{"formula": "Ba2 Se2 Te1", "sg": "I4/mmm", "xc": "r2SCAN+rVV10", "distance to the convex hull [meV per atom]": 30, "crystal binding energy relative to isolated atoms [eV/atom]": 4.36, "ρ [g cm⁻³]": 5.46, "E_form (SOC) [eV/atom]": -1.884}
{"formula": "Ni3Sb(PO4)4", "sg": "Pm", "xc": "HSE", "calculated electronic band gap [eV]": 0.27}